GeO (P6<sub>3</sub>mc) | SOGGA | calculated energy band gap 1.13 eV
manganese telluride MnTe (F-43m), -1.5% biaxial strain in the (111) plane | r²SCAN | calculated energy band gap 0.58 eV; vs measured: MnTe (zincblende, F-43m): band gap 3.2 eV (film, s-p bandgap, MBE epilayer, optical reflectance)